Simulation summary

crystal; symmetry; system; method; remark; result
monoclinic zirconium dioxide; P2₁/c, monoclinic; point defect Nᵢ, charge +3; r2SCAN; such values missed their lab check, which had only other elements; "ΔE_B(Zr 3d) w.r.t. perfect bulk (initial-state approx., 1 atom, 2.5 Å from defect center) 0.52 eV; ΔE_B(Zr 3d) w.r.t. perfect bulk (initial-state approx., 1 atom, 2.7 Å from defect center) 0.84 eV; mean initial-state Zr 3d binding energy shift of 2 atoms at 3.0 Å from the defect centre, relative to the pristine crystal 0.63 eV; ΔE_B(Zr 3d) w.r.t. perfect bulk (initial-state approx., 1 atom, 3.3 Å from defect center) 0.73 eV"
ordered Hf₀.₅Zr₀.₅O₂; Pc, monoclinic; Oᵢ–Oᵢ, polar orthorhombic phase, Hf and Zr in alternate (001) planes, charge 0, on the O site with 2 Zr at 2.04 to 2.16 Å and 1 Hf at 2.13 Å; r2SCAN; such values missed their lab check, which had only other elements; "ΔE_B(Zr 3d) w.r.t. perfect bulk (initial-state approx., 1 atom, 1.6 Å from defect center) -0.13 eV; ΔE_B(Zr 3d) w.r.t. perfect bulk (initial-state approx., 1 atom, 2.7 Å from defect center) -0.01 eV; ΔE_B(Zr 3d) w.r.t. perfect bulk (initial-state approx., 1 atom, 3.5 Å from defect center) -0.07 eV"